Calculated properties

With PBE0-D3(BJ)//ωB97X-D3(BJ), we obtain for the gas-phase dissociation ZnMe(tBu) → ZnMe + tBu (remark: not checked against measurements) a bond dissociation energy at 0 K of 2.36 eV. With RPBE on rescaled r2SCAN geometries, we obtain for a freestanding [110]-oriented nanowire, 0.78 nm in diameter, of NbP in I4<sub>1</sub>md (14 atoms per unit cell, composition Nb<sub>7</sub>P<sub>7</sub>) (remark: this method missed its lab check on elements' work functions) a work function of 3.89 eV. Calculations on Si on As's site next to interstitial H in zinc-blende GaAs in F-43m (charge 0, nearly C3v symmetry, local vibrational mode: the 3rd highest of 6, mainly a stretch of Ga-Si) with DFT-r2SCAN yield an isotope shift of the harmonic wavenumber (D in place of the defect's H) of -1.5 cm-1, a harmonic H/D wavenumber ratio (D in place of the defect's H) of 1.004 and an isotope shift of the harmonic wavenumber (³⁰Si in place of ²⁸Si at the defect's Si) of -10.7 cm-1. With DFT-r2SCAN, we obtain for an O atom (bonded to 2 In and 1 Ga; 3.26 Å from the defect) at an O vacancy (charge +2; the missing O was bonded to 2 In, 1 Ga and 1 Zn; nearest metals Ga at 2.0 Å, Zn at 2.0 Å, In at 2.2 Å, In at 2.7 Å and In at 2.8 Å) in low-density non-crystalline InGaZnO<sub>4</sub> (mass density 5.53 g/cm³) (remark: such values missed their lab check; a learned potential made the glass) a quadrupole coupling C_Q of ¹⁷O of 4.83 MHz and a field-gradient asymmetry η of 0.39.